- abstraction reaction Hf(CH3O)4 + H → Hf(CH3O)3(HCHO) + H2 in the gas phase: transition-state theory with Eckart tunneling on PW6B95-D3(BJ)//ωB97X-D3(BJ) (remark: not checked against measurements) log₁₀ of the second-order rate constant (cm³ molecule⁻¹ s⁻¹) in the infinite-pressure limit at 100 °C -11.2, log₁₀ of the second-order rate constant (cm³ molecule⁻¹ s⁻¹) in the infinite-pressure limit at 200 °C -10.8, log₁₀ of the second-order rate constant (cm³ molecule⁻¹ s⁻¹) in the infinite-pressure limit at 300 °C -10.6, log₁₀ of the second-order rate constant (cm³ molecule⁻¹ s⁻¹) in the infinite-pressure limit at 400 °C -10.4
- magnesia (Fm-3m), F_O–V_O complex, defect charge of +1: DFT-r2SCAN (remark: such values missed their lab check) O 1s ΔBE (initial state, defective minus perfect crystal, 2-atom average at 2.6 Å from the defect center) 0.51 eV, O 1s ΔBE (initial state, defective minus perfect crystal, 4-atom average at 3.9 Å from the defect center) 0.46 eV, initial-state O 1s core-level binding energy shift relative to the pristine crystal for an atom 4.4 Å from the defect center 0.44 eV
- O vacancy near an interface of the HfO2/SiO2/Si(110) stack, 1.9 Å into the amorphous SiO2 from interface 1, the upper (110) face of Si against SiO2, total charge 0, reaction: Si-Si + H2 → Si-H + H-Si: HSE06 + transition-state theory with a kT/h prefactor (remark: one path at one site in one model; not checked against measurements) common logarithm of the forward rate coefficient in s⁻¹, with zero-point correction, at 125 °C -9.1, common logarithm of the forward rate coefficient in s⁻¹, with zero-point correction, at 400 °C 0.1, log10 k_r (s⁻¹, ZPE-corrected, T = 125 °C) -14.5, log10 k_r (s⁻¹, ZPE-corrected, T = 400 °C) -3.1
- tungsten (Im-3m), freestanding 0.47-nm-diameter nanowire oriented along the [111] direction, 3 atoms per unit cell: RPBE on rescaled r2SCAN geometries (remark: not checked against measurements) energy per atom relative to the bulk crystal at 0 K 2.806 eV per atom, effective surface energy γ_eff at 0 K (excess energy per nominal area) 3.26 J m-2
- the gas-phase reaction In(OEt)3 → InH(OEt)2 + MeCHO: transition-state theory on r2SCAN-D4//PBE0-D3(BJ) (remark: not checked against measurements) log10(k∞/s⁻¹) at 200 °C 0.5, log10(k∞/s⁻¹) at 300 °C 2.8, log10(k∞/s⁻¹) at 400 °C 4.4
- an isolated pair of neutral Cl and Ge atoms, lowest electronic state found: scalar-relativistic r2SCAN energy of the highest occupied orbital at an internuclear distance of 1.1 Å -2.53 eV, energy of the highest occupied orbital at an internuclear distance of 1.2 Å -2.62 eV, energy of the highest occupied orbital at an internuclear distance of 1.3 Å -2.75 eV, energy of the highest occupied orbital at an internuclear distance of 1.4 Å -2.90 eV, energy of the highest occupied orbital at an internuclear distance of 1.5 Å -3.08 eV, energy of the highest occupied orbital at an internuclear distance of 1.6 Å -3.27 eV
- gaseous AsF3, name: arsenic trifluoride: r2SCAN-D4//ωB97X-D3(BJ) (remark: this method's mean absolute error is over its lab check's limit) IP_vert 12.51 eV
- diamond cubic Si (Fd-3m), Nb on Si's site, charge +1, Nb relaxed off the site, no free-carrier scattering, 1e20 defects/cm³: r2SCAN + T-matrix and Boltzmann transport (remark: this method missed its lab check on dopants that give free carriers) mean inverse phonon lifetime at 1 THz from defect-induced force-constant changes alone 0.18 ns⁻¹, mean inverse phonon lifetime at 1.5 THz from defect-induced force-constant changes alone 1.0 ns⁻¹, mean inverse phonon lifetime at 2 THz from defect-induced force-constant changes alone 3.8 ns⁻¹, mean inverse phonon lifetime at 3 THz from defect-induced force-constant changes alone 43 ns⁻¹, mean inverse phonon lifetime at 4 THz from defect-induced force-constant changes alone 120 ns⁻¹, mean inverse phonon lifetime at 6 THz from defect-induced force-constant changes alone 110 ns⁻¹
- conversion of H2O* + O* into 2 OH* on the Mo(111) slab: rev-vdW-DF2 (remark: not checked against measurements) ΔE_rxn (species adsorbed separately) -0.44 eV
- vacant O site in amorphous Ga–Zn oxide (Ga:Zn = 1:1), Fermi energy at E_C, chemical potential set by ½O2: DFT-HSE06 (remark: a learned potential made the glass; not checked against measurements) SD of E_form over sites (charge state +2) 0.90 eV, SD of E_form over sites (charge state 0) 0.35 eV
- zinc-blende gallium(III) arsenide (F-43m), As_Ga center, ground-state configuration in each charge state: DD-r2SCAN V_rel (q = +2, E_F = VBM) 6.9 Å³, relaxation volume of the defect with charge +2, electron chemical potential at the CBM 43.4 Å³, biaxial strain coefficient of the formation energy ((001) plane, tensile strain positive) in charge state +2, Fermi energy at the valence-band maximum -37 meV/%, dE_f/dε (uniaxial stress ∥ [110], tensile ε > 0, q = +2, E_F = E_VBM) -18 meV/%
- SiCl2 on bare C54-phase TiSi2(001), molecular adsorption, coverage 0.64 nm⁻²: rev-vdW-DF2 (remark: not checked against measurements; the thin slab distorts; the surface is metastable, as it has a lower form; at best metastable, as a reacted form is lower in r2SCAN+rVV10) adsorption energy, defined as E(adsorbate/surface) − E(surface) − E(free adsorbate) -2.76 eV
- bare Ir(111), Cl atom (in Cl5W; bonded to W) of reacted WCl6 (split into Cl5W (on Ir) and Cl (on Ir)), coverage 0.98 per nm²: r2SCAN+rVV10 (remark: other products may be lower) length of the Cl–W bond 2.33 Å, z coordinate relative to the highest non-hydrogen atom of the slab without adsorbate 4.5 Å
- reaction Ru(PF3)* → Ru* + PF3* on Ru(0001) precovered with 5.9 CO per nm², cell cross-section 1.02 nm^2: r2SCAN+rVV10//rev-vdW-DF2 (remark: the same calculation in rev-vdW-DF2 missed its lab check on clean surfaces' barriers; the clean surface's value is doubtful) transition-state energy relative to that on the clean surface, both referenced to the gas phase 0.17 eV
- adsorbate-free β-Ga2O3(010), F atom (in C5HF6O2; bonded to C; F-C 1.33 Å; one of 3 alike) of reacted hexafluoroacetylacetone (enol) (split into C5HF6O2 (on Ga and O) and H (on O)), coverage 0.73 × 10¹⁴ cm⁻²: HSE06 ΔSCF on r2SCAN+rVV10 geometries (remark: not checked against measurements; the surface is metastable, as it has a lower form; other products may be lower) ΔE_B(F 1s) vs. Hhfac(g) (F bound to C, 1.34 Å from its heavy neighbor) -0.35 eV
- amorphous InGaZnO4 with a low mass density of 5.53 g cm⁻³, Ga atom (bonded to 4 O at 1.82 to 1.91 Å), quenched structure 6, no defects: HSE06 on r2SCAN geometries (remark: such values missed their lab check; a learned potential made the glass; the sign means little, as η is near 1) ⁷¹Ga quadrupole coupling constant (C_Q) 18.4 MHz
- conversion of [TaO(OH)3(H2O)2] to [Ta(C3H7NO2)(OH)5] in water with uptake of C3H7NO2 and release of H2O, ligand, in any protonation state: β-alaninate: LC-ωPBE-D3(BJ)/SMD//B3LYP-D4 with no outer waters (remark: not checked against measurements, and ωB97M-V/SMD's mean absolute error on binding constants is 8.1 log units) logarithmic equilibrium constant log K at 25 °C 5.1
- IrH(PF3)4* decomposition to IrH(PF3)3* + PF3* on an Si-terminated IrSi(011) slab with axes labelled so that b < a < c: RPBE//rev-vdW-DF2 (remark: no saddle, as the path falls straight to the products) apparent barrier along the proposed path, referenced to the gas-phase reactant 1.39 eV
- the aqueous cleavage of the Mo-O bond of MoO2(OH)-OMoO2OH (a cluster model of MoO3) by water (helped by NH3), 3 further explicit waters, etchant at 1 mol/L, hydrolysis: ωB97M-V/SMD//B3LYP-D4 (remark: this method missed its lab check; includes the metal's uptake of water; the metal may hold too few waters; forms with a further bridge, which can be much lower, were left out) reactant complex (RC) electronic energy relative to infinitely separated reactants -142.5 kJ/mol, electronic energy of the transition state relative to the separated reactants (Mo-O breaks and H transfer) -96.2 kJ/mol, ΔE_el(separated reactants → product complex) -110.2 kJ/mol
- TaC (Fm-3m), Pt migration by the vacancy mechanism, on C's site, paired with a vacancy of C: RPBE on r2SCAN geometries (remark: the same calculation in r2SCAN missed its lab check) activation energy of diffusion at a fixed vacancy concentration 3.00 eV
- Zr-substituted InGaZnO4 (R3m, 25% of the Zn sublattice, 3.1×10²¹ cm⁻³), Ga/Zn layer-ordered crystal, periodic neutral dopants, pristine r2SCAN cell, no SOC: TASK on r2SCAN geometries (remark: not checked against measurements) electron Fermi energy (E_F − E_c) from the unperturbed host band structure at the same carrier concentration 2.621 eV, Fermi-level DOS of the undoped crystal in the rigid-band approximation (RBA) at the same electron density n 5.4e+21 per eV per cm³
- Ta substituting for Rh at the Σ5 (310)[001] symmetric tilt grain boundary in CsCl-type RhAl, one solute atom per 0.84 nm²: DFT-PBEsol (remark: not checked against measurements) ΔE_seg for the lowest-energy segregation site, bulk RhAl substitutional reference (negative = attractive) -1.95 eV
- CH3C(CH2)NCCHN* → CH3C(CH)NCCHN* + H* on Al/Co-terminated CoAl(110): optB88-vdW//rev-vdW-DF2 (remark: the same calculation in rev-vdW-DF2 missed its lab check) energy barrier for the surface reaction from the adsorbed initial state 0.28 eV
- I-covered Mo3Si(110) surface with Si termination (atomic I adlayer), cell cross-section 1.35 nm^2: rev-vdW-DF2 work function Φ at 5.2 nm⁻² 4.86 eV, average Bader charge per adsorbate at a coverage of 5.2 nm⁻² -0.33 e, work function Φ at 5.9 nm⁻² 4.83 eV, average Bader charge per adsorbate at a coverage of 5.9 nm⁻² -0.33 e, work function Φ at 6.7 nm⁻² 4.97 eV, average Bader charge per adsorbate at a coverage of 6.7 nm⁻² -0.32 e